DFT results

[PET-OMAD-S+D3(BJ) (machine-learned potential)] chalcopyrite GaCuSe2, under uniaxial strain of +1% in the [001] direction, other dimensions fixed (remark: without LO-TO splitting): highest optical phonon frequency at Γ = 250 cm-1; vs observed: unstrained GaCuSe2 (chalcopyrite, I-42d): highest zone-centre phonon 273 cm⁻¹ (single crystal, E mode, Raman)
[PET-OMAD-S (machine-learned potential)] 4H-Ge in P63/mmc: frequency of the lowest Γ-point optical mode (negative values denote imaginary frequencies) = 47.99 cm-1
[PBE+D3(BJ)] Zr2SeTe3 in P-3m1, 5% unlike-species pairs, P-3m1 ordering: density = 6.367 g/cc, mean NN distance = 2.833 angstrom, lattice parameter along the a axis = 3.818 angstrom, lattice constant c = 26.62 angstrom
[HSE06@PBE] Al2PAs in P3m1, +3% biaxial strain in the (0001) plane, other dimensions held: theoretical min. direct gap = 2.176 eV
[PBEsol] dhcp Al, (0001) plane strained biaxially by +2% (remark: without LO-TO splitting): highest optical phonon frequency at Γ = 327 cm-1
[optB88-vdW] WLa2S6 in R-3, pressure: 4.5 GPa: average volume per atom = 21.0 Å³/atom
[GFN1-xTB (tight binding)] TaSi3C4 in P3m1: electronic DOS in a window of about ±0.4 eV centered on the Fermi energy = 0.263 states/eV per atom
[PBE] GeZrO4 in P21/m, uniaxial strain ∥ [010]: -1%: theoretical energy gap = 3.62 eV